Formula & Space group & Theory & Remark & Result \\
\hline
yttrium pentaphosphate (YP5O14) & C2/c & HSE06 & - & ε_∞ 2.50; n 1.58; birefringence Δn 0.016; R (below E_g) 0.051; electronic polarizability α_e 20.5 Å³ per formula unit \\
Ag2CuPSe4 & I-4 & HSE06 & - & ε_∞ 8.04; n 2.83; birefringence Δn 0.004; R (below E_g) 0.229; electronic polarizability α_e 31.2 Å³ per formula unit \\
BiCoF6 & P-1 & r2SCAN+U and HSE06 & - & ε_∞ 2.90; ionic dielectric constant 10.2; n 1.70; birefringence Δn 0.067; R (below E_g) 0.068; electronic polarizability α_e 10.9 Å³ per formula unit \\
InGaAlSb3 & Imm2 & r2SCAN and r2SCAN+rVV10 & - & ε_∞ 13.2; ionic dielectric constant 1.56; n 3.63; birefringence Δn 0.016; R (below E_g) 0.323; electronic polarizability α_e 35.3 Å³ per formula unit \\
tetragonal CsAuI3 perovskite & I4/mmm & r2SCAN and r2SCAN+rVV10 & - & ε_∞ 11.8; ionic dielectric constant 4.17; n 3.44; birefringence Δn 1.680; R (below E_g) 0.302; electronic polarizability α_e 37.8 Å³ per formula unit \\
YAlGeO5 & Pbam & r2SCAN & - & ε_∞ 3.65; ionic dielectric constant 7.78; n 1.91; birefringence Δn 0.054; R (below E_g) 0.098; electronic polarizability α_e 9.48 Å³ per formula unit \\
HgP2 & P6_3/mmc & r2SCAN and r2SCAN+rVV10 & - & ε_∞ 18.8; ionic dielectric constant 0.92; n 4.33; birefringence Δn 0.831; R (below E_g) 0.391; electronic polarizability α_e 13.8 Å³ per formula unit \\
Co(NH3)2Cl2 & C2/m & HSE06 & - & ε_∞ 2.90; n 1.70; birefringence Δn 0.091; R (below E_g) 0.067; electronic polarizability α_e 10.8 Å³ per formula unit \\
cubic hafnium pyrophosphate & Pa-3 & r2SCAN & has imaginary modes & ε_∞ 2.66; n 1.63; birefringence Δn 0.000; R (below E_g) 0.058; electronic polarizability α_e 12.7 Å³ per formula unit; wavenumber of the highest-lying longitudinal polar phonon 1283 cm⁻¹ \\
Sr2Mg2P3 & C2/m & r2SCAN & - & ε_∞ 7.51; ionic dielectric constant 7.08; n 2.74; birefringence Δn 0.115; R (below E_g) 0.216; electronic polarizability α_e 27.5 Å³ per formula unit \\
Ca2MnSbO6 & P2_1/m & r2SCAN+U and HSE06 & - & ε_∞ 4.22; ionic dielectric constant 13.5; n 2.05; birefringence Δn 0.176; R (below E_g) 0.119; electronic polarizability α_e 14.6 Å³ per formula unit \\
Ag3Rh(PO4)2 & C2/m & HSE06 & - & ε_∞ 4.02; n 2.01; birefringence Δn 0.044; R (below E_g) 0.112; electronic polarizability α_e 19.9 Å³ per formula unit \\